DFT results

FeSnF4 (space group #15) / r²SCAN+U / electrons per atom (filled shells, Fe 3d) 6.1 / band centre from the valence band top (filled shells, Fe 3d) -3.29 eV / electrons per atom (filled shells, Sn 5s) 1.7 / band centre from the valence band top (filled shells, Sn 5s) -4.88 eV / electrons per atom (filled shells, Sn 5p) 0.9 / band centre from the valence band top (filled shells, Sn 5p) -5.33 eV
Na4OsN3 (space group Cc) / r²SCAN / electrons per atom (filled shells, Os 5d) 5.7 / band centre from the valence band top (filled shells, Os 5d) -4.72 eV / electrons per atom (filled shells, N 2p) 4.3 / band centre from the valence band top (filled shells, N 2p) -3.74 eV
Mg3Ir (space group #194) / r²SCAN / electrons per atom (filled shells, Ir 5d) 8.9 / band centre from the Fermi level (filled shells, Ir 5d) -2.22 eV
TlPt2Se3 (space group #164) / r²SCAN / electrons per atom (filled shells, Tl 6s) 1.9 / band centre from the valence band top (filled shells, Tl 6s) -5.12 eV / electrons per atom (filled shells, Tl 6p) 1.1 / electrons per atom (filled shells, Pt 5d) 8.7 / band centre from the valence band top (filled shells, Pt 5d) -3.30 eV / electrons per atom (filled shells, Se 4p) 4.3
MoO2(TeO3) (space group #9) / r²SCAN / electrons per atom (filled shells, Mo 4d) 3.4 / band centre from the valence band top (filled shells, Mo 4d) -4.42 eV / electrons per atom (filled shells, Te 5s) 1.4 / band centre from the valence band top (filled shells, Te 5s) -7.66 eV / electrons per atom (filled shells, Te 5p) 1.8 / band centre from the valence band top (filled shells, Te 5p) -4.28 eV
LaRu2GeN (space group #63) / r²SCAN / electrons per atom (filled shells, Ge 4s) 1.3 / band centre from the Fermi level (filled shells, Ge 4s) -9.45 eV / electrons per atom (filled shells, Ge 4p) 2.7 / band centre from the Fermi level (filled shells, Ge 4p) -3.61 eV / electrons per atom (filled shells, N 2p) 3.8 / band centre from the Fermi level (filled shells, N 2p) -5.45 eV
Ca2Ni3AlGe4 (space group P-4m2) / r²SCAN / electrons per atom (filled shells, Ni 3d) 8.9 / band centre from the Fermi level (filled shells, Ni 3d) -1.99 eV / electrons per atom (filled shells, Al 3p) 2.3 / band centre from the Fermi level (filled shells, Al 3p) -4.46 eV / electrons per atom (filled shells, Ge 4s) 1.5 / band centre from the Fermi level (filled shells, Ge 4s) -8.93 eV
VRh4Zn2Ga (space group #123) / r²SCAN / electrons per atom (filled shells, Ga 4s) 1.2 / band centre from the Fermi level (filled shells, Ga 4s) -7.85 eV / electrons per atom (filled shells, Ga 4p) 2.5 / band centre from the Fermi level (filled shells, Ga 4p) -4.40 eV
La3Cu2Ag2 (space group #12) / r²SCAN / electrons per atom (filled shells, La 5d) 2.3 / band centre from the Fermi level (filled shells, La 5d) -1.80 eV / electrons per atom (filled shells, La 4f) 0.1 / band centre from the Fermi level (filled shells, La 4f) -1.81 eV / electrons per atom (filled shells, Cu 3d) 9.7 / band centre from the Fermi level (filled shells, Cu 3d) -3.31 eV
Ca13Rh2 (space group P-1) / r²SCAN / electrons per atom (filled shells, Rh 4d) 9.2 / band centre from the Fermi level (filled shells, Rh 4d) -2.08 eV
Li5GaS4 (space group P21/m) / r²SCAN / electrons per atom (filled shells, Ga 4s) 0.9 / band centre from the valence band top (filled shells, Ga 4s) -7.25 eV / electrons per atom (filled shells, Ga 4p) 1.8 / electrons per atom (filled shells, S 3p) 5.1 / band centre from the valence band top (filled shells, S 3p) -1.65 eV
BaAuSn3 (space group I4mm) / r²SCAN / electrons per atom (filled shells, Ba 5p) 6.0 / band centre from the Fermi level (filled shells, Ba 5p) -14.39 eV / electrons per atom (filled shells, Au 5d) 9.6 / band centre from the Fermi level (filled shells, Au 5d) -5.25 eV / electrons per atom (filled shells, Sn 5s) 1.6 / band centre from the Fermi level (filled shells, Sn 5s) -7.34 eV
Sr2Co2O5 (space group P4/mmm) / r²SCAN+U / electrons per atom (filled shells, Co 3d) 6.9 / band centre from the valence band top (filled shells, Co 3d) -4.48 eV / electrons per atom (filled shells, O 2p) 5.2 / band centre from the valence band top (filled shells, O 2p) -2.58 eV
thiospinel CuTi2S4 / r²SCAN / electrons per atom (filled shells, Cu 3d) 9.6 / band centre from the Fermi level (filled shells, Cu 3d) -2.71 eV / electrons per atom (filled shells, Ti 3d) 2.7 / band centre from the Fermi level (filled shells, Ti 3d) -3.37 eV / electrons per atom (filled shells, S 3p) 4.7 / band centre from the Fermi level (filled shells, S 3p) -4.13 eV
MnNi12Sb3 (space group #123) / r²SCAN / electrons per atom (filled shells, Mn 3d) 5.6 / band centre from the Fermi level (filled shells, Mn 3d) -2.82 eV / electrons per atom (filled shells, Ni 3d) 8.9 / band centre from the Fermi level (filled shells, Ni 3d) -2.12 eV / electrons per atom (filled shells, Sb 5s) 1.6 / band centre from the Fermi level (filled shells, Sb 5s) -11.10 eV
Zr2CuAl4 (space group #63) / r²SCAN / electrons per atom (filled shells, Zr 4d) 3.2 / band centre from the Fermi level (filled shells, Zr 4d) -1.80 eV / electrons per atom (filled shells, Cu 3d) 9.7 / band centre from the Fermi level (filled shells, Cu 3d) -3.97 eV / electrons per atom (filled shells, Al 3p) 2.3 / band centre from the Fermi level (filled shells, Al 3p) -3.16 eV
Rb4Ac3PuS8 (space group #166) / r²SCAN+rVV10 / electrons per atom (filled shells, Rb 4p) 6.0 / band centre from the valence band top (filled shells, Rb 4p) -11.16 eV / electrons per atom (filled shells, Ac 6d) 1.7 / electrons per atom (filled shells, Ac 5f) 0.5 / band centre from the valence band top (filled shells, Ac 5f) -2.98 eV / electrons per atom (filled shells, Pu 6d) 1.9
CsBaSiO3(OH) (space group #4) / r²SCAN / electrons per atom (filled shells, Cs 5p) 5.9 / band centre from the valence band top (filled shells, Cs 5p) -6.69 eV / electrons per atom (filled shells, Ba 5p) 5.9 / band centre from the valence band top (filled shells, Ba 5p) -10.67 eV / electrons per atom (filled shells, H 1s) 0.4 / band centre from the valence band top (filled shells, H 1s) -6.62 eV
La2Cu3Si3 (space group #38) / r²SCAN / electrons per atom (filled shells, La 5d) 2.3 / band centre from the Fermi level (filled shells, La 5d) -2.61 eV / electrons per atom (filled shells, La 4f) 0.2 / band centre from the Fermi level (filled shells, La 4f) -1.91 eV / electrons per atom (filled shells, Cu 3d) 9.7 / band centre from the Fermi level (filled shells, Cu 3d) -3.47 eV
MgNi2Sn4 (space group #166) / r²SCAN / electrons per atom (filled shells, Ni 3d) 8.9 / band centre from the Fermi level (filled shells, Ni 3d) -2.18 eV / electrons per atom (filled shells, Sn 5s) 1.5 / band centre from the Fermi level (filled shells, Sn 5s) -7.57 eV / electrons per atom (filled shells, Sn 5p) 2.9 / band centre from the Fermi level (filled shells, Sn 5p) -3.38 eV
TaNbSn (space group #107) / r²SCAN / electrons per atom (filled shells, Sn 5p) 2.7 / band centre from the Fermi level (filled shells, Sn 5p) -3.60 eV
La2YSb3 (space group Immm) / r²SCAN+rVV10 / electrons per atom (filled shells, Sb 5p) 3.8 / band centre from the Fermi level (filled shells, Sb 5p) -1.82 eV
NaSr3CoO6 (space group R-3c) / r²SCAN+U / electrons per atom (filled shells, Co 3d) 6.7 / band centre from the valence band top (filled shells, Co 3d) -4.56 eV / electrons per atom (filled shells, O 2p) 5.1 / band centre from the valence band top (filled shells, O 2p) -1.61 eV
Sr4MnSn3O12 (space group #229) / r²SCAN+U / electrons per atom (filled shells, O 2p) 5.2 / band centre from the valence band top (filled shells, O 2p) -2.16 eV
HfTa5C5 (space group #12) / r²SCAN / electrons per atom (filled shells, Hf 5d) 2.9 / electrons per atom (filled shells, Ta 5d) 3.8 / band centre from the Fermi level (filled shells, Ta 5d) -3.99 eV / electrons per atom (filled shells, C 2p) 3.3 / band centre from the Fermi level (filled shells, C 2p) -4.65 eV
Ti4ZnSnN2 (space group #187) / r²SCAN / electrons per atom (filled shells, Ti 3d) 2.8 / band centre from the Fermi level (filled shells, Ti 3d) -2.54 eV / electrons per atom (filled shells, Zn 3d) 9.9 / band centre from the Fermi level (filled shells, Zn 3d) -6.96 eV / electrons per atom (filled shells, Sn 5s) 1.4 / band centre from the Fermi level (filled shells, Sn 5s) -8.22 eV
Tl2HfI4Br2 (space group #12) / r²SCAN+rVV10 / electrons per atom (filled shells, Tl 6s) 2.0 / band centre from the valence band top (filled shells, Tl 6s) -4.08 eV / electrons per atom (filled shells, Tl 6p) 0.8 / electrons per atom (filled shells, Hf 5d) 2.6 / electrons per atom (filled shells, I 5p) 5.2 / band centre from the valence band top (filled shells, I 5p) -1.47 eV
CmMoO4Cl (space group #7) / r²SCAN / electrons per atom (filled shells, O 2p) 4.7 / band centre from the valence band top (filled shells, O 2p) -2.80 eV / electrons per atom (filled shells, Cl 3p) 5.4 / band centre from the valence band top (filled shells, Cl 3p) -1.41 eV
K3IrO4 (space group #139) / r²SCAN / electrons per atom (filled shells, K 3p) 6.0 / band centre from the valence band top (filled shells, K 3p) -12.99 eV / electrons per atom (filled shells, Ir 5d) 6.4 / band centre from the valence band top (filled shells, Ir 5d) -4.28 eV / electrons per atom (filled shells, O 2p) 4.9 / band centre from the valence band top (filled shells, O 2p) -2.88 eV
Ag8Se6S (space group Pm-3) / r²SCAN+rVV10 / electrons per atom (filled shells, Ag 4d) 9.8 / band centre from the valence band top (filled shells, Ag 4d) -3.71 eV / electrons per atom (filled shells, Se 4p) 4.6 / band centre from the valence band top (filled shells, Se 4p) -3.44 eV / electrons per atom (filled shells, S 3p) 5.0 / band centre from the valence band top (filled shells, S 3p) -3.37 eV
MnCuSb2 (space group #38) / r²SCAN / electrons per atom (filled shells, Sb 5p) 3.6 / band centre from the Fermi level (filled shells, Sb 5p) -3.49 eV
Ba2YbSeO6 (space group #225) / r²SCAN / electrons per atom (filled shells, Se 4p) 1.7 / band centre from the valence band top (filled shells, Se 4p) -7.11 eV / electrons per atom (filled shells, O 2p) 4.9 / band centre from the valence band top (filled shells, O 2p) -3.49 eV